formula  symmetry  case  functional  remark  result
single Mn atom on freestanding pristine monolayer SnS2 in the 1T phase  -  -  r²SCAN+rVV10  this method missed its lab check  binding strength at the deepest site, measured from the isolated atom (positive if bound) 3.28 eV; energy at the penetration transition state, referenced to the free atom -0.52 eV; energy at the most stable site relative to bulk Mn 0.18 eV; energy of the penetration transition state referenced to bulk Mn 2.94 eV
monoclinic HfO2, space group P21/c, with In on 3.12% and Ta on 3.12% of cation sites  -  stress-free, one quasi-random Hf30InTaO64 cell  r²SCAN+rVV10  -  density 10.120 g cm⁻³; effective polar phonon frequency 344 cm⁻¹
Ge  -  substitutional Cr (Cr_Ge), in its lowest form at each charge  DD-r²SCAN  -  relaxation volume (charge state -1, electron reservoir at the VBM) 3.6 Å^3; relaxation volume of the defect with charge -1, electron chemical potential at the CBM -4.2 Å^3; min. slope of formation energy vs. (001) biaxial tensile strain across orientational variants of the defect, q = -1, E_F = VBM -62 meV/%; largest (most positive) strain derivative of the formation energy among defect orientations, (001) biaxial tension, charge state -1, Fermi level at the valence band maximum -1 meV/%; lowest slope of formation energy vs. tensile strain among defect orientations, uniaxial stress along [110], charge -1, Fermi level at the valence band maximum -76 meV/%; max ∂E_form/∂ε for [110] uniaxial stress, tension positive, maximum taken over orientations, charge state q = -1, ε_F = VBM 15 meV/%
free-standing 1T-ZrS2 monolayer with Re at the Zr site  -  -  rev-vdW-DF2  such values missed their lab check  (+2/+1) defect level above the top of the valence band -0.17 eV; (+2/+1) defect level below the bottom of the conduction band 1.31 eV; absolute (+2/+1) transition level (vacuum level = 0) -6.77 eV; (+1/0) defect level above the top of the valence band 0.09 eV; (+1/0) defect level below the bottom of the conduction band 1.05 eV; absolute (+1/0) transition level (vacuum level = 0) -6.50 eV
amorphous HfO2 with 6.7 OH per nm²  -  reaction O-H* + AlMe3 → O-AlMe2* + CH4 (AlMe3 = trimethylaluminium), 1.19 nm² cell  rev-vdW-DF2//r²SCAN+rVV10  r2SCAN+rVV10 missed its lab check on barriers; one patch of a glass that a learned potential made  energy barrier with respect to the adsorbed state 0.23 eV; E_TS − E(separated reactants) -1.14 eV
B20 PtGa  -  r2SCAN structure  LAK  -  Sharvin conductance per unit area through the (001) plane 0.272 ×10¹⁵ S/m²; Sharvin conductance per unit area through the (110) plane 0.271 ×10¹⁵ S/m²; Sharvin conductance per unit area through the (111) plane 0.276 ×10¹⁵ S/m²
O at the Σ9 (111)/(-1-15)[1-10] asymmetric tilt grain boundary in fcc Cu  -  one solute atom per 1.00 nm²  DFT-PBEsol  only its sign in r2SCAN was checked against measurements  Rice-Wang strengthening energy per solute atom (positive = strengthening, negative = embrittling), solute in its most stable site on either fracture surface -1.58 eV
RhAl (211)  Pm-3m, no. 221  -  optB88-vdW//rev-vdW-DF2  not checked against measurements  surface energy per unit area 2.09 J/m^2
amorphous indium-gallium oxide (1:2 In:Ga)  -  O atom (bonded to 1 In and 2 Ga at 1.81 to 2.18 Å), defect-free, quenched sample 2  HSE06 on r²SCAN geometries  such values missed their lab check; a learned potential made the glass  oxygen-17 quadrupolar coupling C_Q 6.10 MHz
In-Ga-Zn oxide (amorphous, 2:2:1 metal atomic ratio)  -  O atom (bonded to 1 In, 1 Ga and 1 Zn; 2.03 Å from the defect) at interstitial H (charge -1; as a hydroxyl; nearest metals Zn at 2.5 Å, In at 2.7 Å, Zn at 2.7 Å, In at 3.0 Å and Ga at 3.1 Å)  DFT-r2SCAN  not checked against measurements; a learned potential made the glass; metals trap two of the electrons, and in HSE06 such forms are almost never as stable as charge +1; without the cell's charged background, about 0.2 eV higher per unit of positive charge; with the core hole its sign may differ  O 1s binding energy shift without final-state effects, relative to the O average in the defect-free film -0.29 eV; initial-state O 1s core-level binding energy shift relative to the same atom in the defect-free structure -0.09 eV
Si  Fd-3m, no. 227  in biaxial tension in (100), equal strains in the plane, free along its normal  DFT-r2SCAN  -  average biaxial true stress at 19.5% equibiaxial strain 16.7 GPa; average biaxial true stress at 20% equibiaxial strain 15.1 GPa
amorphous InGaZnO4 of low density (5.53 g/cm³)  -  O atom (bonded to 4 In; 2.92 Å from the defect) at an O vacancy holding two H (charge 0; as two H on metals; the missing O was bonded to 2 In and 1 Zn; nearest metals In at 2.0 Å, Zn at 2.1 Å, In at 2.1 Å, Zn at 3.6 Å and Zn at 3.6 Å)  LAK on r²SCAN geometries  such values missed their lab check; a learned potential made the glass  oxygen-17 quadrupolar coupling C_Q 1.83 MHz